Formula & Space group & System & Method & Remark & Formation energy from the elements [eV per atom] & expt. \\
\hline
BaZn2O3 & Immm & - & SevenNet-l3i5 (machine-learned potential) & - & -1.79 & - \\
V2NiB2 & Pnnm & - & GGA-PBE & - & -0.63 & - \\
calcium hafnium nitride (CaHfN2) & Imma & C2/m order & GGA-PBEsol & - & -1.61 & - \\
C12H8AuN5O3 & C2 & - & r²SCAN+D3(BJ)-ATM & - & 0.00 & - \\
AlBrI2 & P-1 & - & vdW-DF-cx & doubtful: it includes the strain energy of another functional's geometry & -1.17 & - \\
KO2Cl & Cmcm & - & r²SCAN & - & -0.80 & - \\
Ga2Al5As4Bi3 & R3m & - & optB86b-vdW & doubtful: it includes the strain energy of another functional's geometry & -0.15 & - \\
Ta2ReTe3S3 & Cm & - & rev-vdW-DF2 & - & -0.59 & - \\
In5BP3Sb3 & P3m1 & - & r²SCAN & - & 0.03 & - \\
magnesium beryllium selenide (MgBeSe2) & I-42d & - & LDA & doubtful: it includes the strain energy of another functional's geometry & -0.99 & - \\
RbCaSbCl6 & P312 & - & GGA-PBEsol & - & -1.69 & - \\
SrLaGa8 intermetallic & C2/m & - & GGA-PBEsol & - & -0.49 & - \\
lithium silver gold bromide (Li8AgAuBr6) & Immm & - & HSE & - & -1.24 & - \\
ZnSe (zinc selenide) & P6_3/mmc & - & rev-vdW-DF2 & - & -0.41 & ZnSe (F-43m): formation enthalpy -39.9 kcal/mol \\
Cr5Ni3 & Cmmm & - & MACE-MPA-0 (machine-learned potential) & - & 0.10 & - \\
Au4Cu3Hg & I4/mmm & - & MS-B86bl & - & -0.03 & - \\
hafnium vanadium tin sulfide (HfVSn2S8) & P3m1 & spins ferromagnetic & OFR2 & doubtful: it includes the strain energy of another functional's geometry & -0.88 & - \\
Ti5Zn3 intermetallic & Cmmm & - & r²SCAN & - & -0.14 & - \\
In2SeS & Cm & - & SCAN & doubtful: it includes the strain energy of another functional's geometry & -0.65 & - \\
molybdenum chromium aluminum carbide (Mo3CrAl2C2) & P3m1 & - & SevenNet-0 (machine-learned potential) & - & -0.25 & - \\
Sn4Si2TeSe & P-6m2 & - & MS1 & - & 0.13 & - \\
MnFe2PtCo2 intermetallic & P4mm & - & GGA-PBEsol & doubtful & -0.05 & - \\
calcium copper zinc germanide (CaCuZnGe2) & I-4m2 & - & BEEF-vdW & - & -0.34 & - \\
CsPbBr3 (cesium lead bromide) & R-3c & - & GGA-PBEsol & - & -1.42 & - \\